Within HSE06 with spin-orbit coupling, the sodium phosphide NaP in P212121, orthorhombic is found to have a HSE06 Rashba fraction of the CBM spin texture of 0.00 %.